| compound | symmetry | functional | remark | ΔE_f [eV/atom] |
|---|---|---|---|---|
| Mg₂AgAu | P4/mmm | PBEsol | - | -0.43 |
| InAlGa2O6 | Cm | SCAN | doubtful: it includes the strain energy of another functional's geometry | -2.26 |
| In3GaP4 | P3m1 | PET-OMAD-S (machine-learned potential) | - | -0.22 |
| AlTlF₄ | C2/c | PET-MAD-S 1.6 (machine-learned potential) | - | -3.28 |